{"formula": "S substituting for Al at the Σ5 (210)[001] symmetric tilt grain boundary in CsCl-type NiAl", "case": "substituting for Al 1.9 Å from the boundary plane, one solute atom per 0.73 nm²", "xc": "DFT (r2SCAN)", "remark": "not checked against measurements", "segregation energy from a substitutional site in bulk NiAl (negative if bound) [eV]": -0.95}